First-principles data

amorphous SiO2 with 4.1 OH per nm², reaction O-H* + Ru(EtCp)2 → O-Ru(EtCp)* + EtCpH (Ru(EtCp)2 = bis(ethylcyclopentadienyl)ruthenium) at a full inhibitor layer of 1,3-diisopropylimidazol-2-ylidene (bound by IiPr + H* → C9H17N2*; 0.7 per nm²), 1.45 nm² cell, gas at 10 Pa / transition-state theory on ωB97M-V//r2SCAN+rVV10 (remark: not checked against measurements; one patch of a glass that a learned potential made; the product can fall back, so it assumes a further step that takes 1 s; the slab has a lower form; with estimated vibrations) / log10 of the net turnover frequency in s⁻¹ at 150 °C, neglecting competing reactions -18.9 / log10 of the net turnover frequency in s⁻¹ at 250 °C, neglecting competing reactions -17.8 / log10 of the net turnover frequency in s⁻¹ at 350 °C, neglecting competing reactions -15.0
amorphous HfO2 with 6.7 OH/nm², reaction O-H* + RuO4 → O-RuO3(OH)*, lateral cell area 1.19 nm², under 10 Pa of gas / transition-state theory on HSE06-D3(BJ)//r2SCAN+rVV10 (remark: r2SCAN+rVV10 missed its lab check on sticking probabilities; a structure isn't fully relaxed; one patch of a glass that a learned potential made; the product can fall back, so it assumes a further step that takes 1 s) / log10 of the net turnover frequency in s⁻¹ at 150 °C, neglecting competing reactions -18.4 / log10 of the net turnover frequency in s⁻¹ at 250 °C, neglecting competing reactions -17.5 / log10 of the net turnover frequency in s⁻¹ at 350 °C, neglecting competing reactions -16.9 / log10 of the net turnover frequency in s⁻¹ at 450 °C, neglecting competing reactions -16.4
amorphous Al2O3 with 7.2 OH per nm², reaction O-H* + Hf(NMe2)4 → O-Hf(NMe2)3* + HNMe2 (Hf(NMe2)4 = tetrakis(dimethylamido)hafnium) at a full inhibitor layer of bis(dimethylamino)dimethylsilane (bound by SiMe2(NMe2)2 + H* → SiC4H12N* + C2H7N; 1.8 per nm²), less one molecule per cell,, 1.11 nm² cell, gas at 10 Pa / transition-state theory on ωB97M-V//r2SCAN+rVV10 (remark: not checked against measurements; crowded by its periodic images; one patch of a glass that a learned potential made; other bonds change too; the slab has a lower form; with estimated vibrations) / log10 of the net turnover frequency in s⁻¹ at 150 °C, neglecting competing reactions 4.1 / log10 of the net turnover frequency in s⁻¹ at 250 °C, neglecting competing reactions 4.1 / log10 of the net turnover frequency in s⁻¹ at 350 °C, neglecting competing reactions 4.0
amorphous Si3N4 surface with 4.3 NH2 nm⁻² and 4.3 NH nm⁻², reaction C5HF6O2* + H* → Hhfac at a full inhibitor layer of hexafluoroacetylacetone (enol) (bound by Hhfac + NH2* → C5HO2F6* + NH3; 1.7 per nm²), in-plane cell area 1.16 nm² / transition-state theory on r2SCAN+rVV10 (remark: this method missed its lab check on layers' densities and losses; its edge-sharing tetrahedra may be unusually reactive; one patch of a glass that a learned potential made; the slab has a lower form) / log10 of the net turnover frequency in s⁻¹ at 150 °C, neglecting competing reactions -31.8 / log10 of the net turnover frequency in s⁻¹ at 250 °C, neglecting competing reactions -23.1 / log10 of the net turnover frequency in s⁻¹ at 350 °C, neglecting competing reactions -17.3 / log10 of the net turnover frequency in s⁻¹ at 450 °C, neglecting competing reactions -13.1
bare Ru(0001), reaction HfCl4 → HfCl3* + Cl* at a full inhibitor layer of iodoethane (bound by EtI → C2H4* + I* + ½ H2; 2.5 per nm²), 1.57 nm² cell, gas at 10 Pa / transition-state theory on rev-vdW-DF2//r2SCAN+rVV10 (remark: not checked against measurements; an unconfirmed saddle; the inhibitors move aside, over an unknown barrier; the product can fall back, so it assumes a further step that takes 1 s; with estimated vibrations) / log10 of the net turnover frequency in s⁻¹ at 150 °C, neglecting competing reactions -9.1 / log10 of the net turnover frequency in s⁻¹ at 250 °C, neglecting competing reactions -9.8 / log10 of the net turnover frequency in s⁻¹ at 350 °C, neglecting competing reactions -10.4
bare W(110), reaction Hf(MeCp)2Me(OMe) → Hf(MeCp)2(OMe)* + Me* (Hf(MeCp)2Me(OMe) = methoxo(methyl)bis(methylcyclopentadienyl)hafnium) at a full inhibitor layer of butanal (bound by butanal → C4H7O* + ½ H2; 4.0 per nm²), less one molecule per cell,, 1.48 nm² cell, gas at 10 Pa / transition-state theory on optB88-vdW//r2SCAN+rVV10 (remark: not checked against measurements; from a constrained structure, not a true saddle; the inhibitors move aside, over an unknown barrier; the product can fall back, so it assumes a further step that takes 1 s; with estimated vibrations) / log10 of the net turnover frequency in s⁻¹ at 150 °C, neglecting competing reactions -34.8 / log10 of the net turnover frequency in s⁻¹ at 250 °C, neglecting competing reactions -31.3 / log10 of the net turnover frequency in s⁻¹ at 350 °C, neglecting competing reactions -29.1